First-principles data

compound; case; functional; remark; Arrhenius activation energy of molecular desorption at 250 °C [eV]; log10 of the molecular desorption rate constant in s⁻¹ at 150 °C; log10 of the molecular desorption rate constant in s⁻¹ at 250 °C; log10 of the molecular desorption rate constant in s⁻¹ at 350 °C
methylated amorphous SiO2 (a model of SiOCH), with 2.8 Si-CH3 and 1.4 OH per nm²; "bis(ethylcyclopentadienyl)ruthenium adsorbed on a full inhibitor layer of butanoic acid (bound by nPrCOOH + OH* → C4H7O2* + H2O; 0.7 per nm²), 1.45 nm² cell"; transition-state theory on HSE06-D3(BJ)//r2SCAN+rVV10; "not checked against measurements; one patch of a glass that a learned potential made; the slab may have a lower form; with estimated vibrations"; 0.66; 10.3; 11.9; 12.9